rigid-ion Morse (force field) predicts that Mg2ZnO3 (Immm) has a V/N of 9.4 Å³ per atom.
BEEF-vdW gives HfSiS4 (I4_1/amd) a C13 of 59.65 GPa, a C33 of 222.5 GPa, a C44 of 49.62 GPa, a Voigt-Reuss-Hill Poisson ratio ν_VRH of 0.281, a longitudinal sound speed in the polycrystalline material of 5.706 km/s and a speed of sound (shear waves, polycrystal) of 3.151 km/s.
SCAN+rVV10 predicts that ZrTaHf2 (Fm-3m) has a V/N of 20.2 Å³ per atom.
GGA-PBEsol predicts that Zn2Si (Fm-3m) (remark: without LO-TO splitting) has a highest optical phonon frequency at Γ of 254 cm-1.
GGA-PBEsol predicts that CsHgBrICl (P21/m) has a V/N of 42.1 Å³ per atom.
HSE gives Nb3Pd (Pm-3n) a D(E) averaged from about 0.2 eV below to about 0.2 eV above EF of 0.877 states/eV per atom.
PET-OMat-S (machine-learned potential) gives Sc3AlN4 (R-3m) (+2% biaxial strain parallel to (0001)) an E_strained − E_unstrained of 12.45 meV atom⁻¹ and a mean in-plane stress σ∥ (positive = tensile) of 9.030 GPa.
PET-OMat-S (machine-learned potential) predicts that MgPt4AgSb (P4/mmm) has a lowest optical-branch frequency at the BZ center (negative for an imaginary mode) of 62.88 cm-1.